Calculated properties

Task: estimate the PBE+U result for F7KMn2Tl2 (I4/mmm).
Answer: net moment 0.00 μB per atom

Task: estimate the PET-OMat-S (machine-learned potential) result for HfSi2V (Pmn2_1) (remark: without LO-TO splitting).
Answer: top optical phonon 436 cm⁻¹